Calculated properties

Formula & System & Method & Remark & Mean energy of the minority-spin Zn p level in the conduction band (above the valence band edge) [eV] & Bottom of the minority-spin Zn p level in the conduction band (above the valence band edge) [eV] & Top of the minority-spin Zn p level in the conduction band (above the valence band edge) [eV] & Filling of the minority-spin Zn p level in the conduction band [%] & Share on Zn of the minority-spin Zn p level in the conduction band [%] \\
\hline
3C-SiC (F-43m) with Zn on 3.12% of the C sites (1.5×10²¹ cm⁻³) & periodic array of neutral dopants, at the undoped r2SCAN lattice, no spin-orbit coupling & TASK on r²SCAN geometries & not checked against measurements; the valence band edge is ill-defined & 2.08 & 1.99 & 2.27 & 1.0 & 29 \\